{"compound": "cubic AlGa3P4", "space_group": "P-43m", "method": "PET-OMat-S (machine-learned potential)", "formation enthalpy [eV/atom]": -0.47}
{"compound": "tetragonal NbW2", "space_group": "I4/mmm", "method": "rev-vdW-DF2", "formation enthalpy [eV/atom]": -0.04}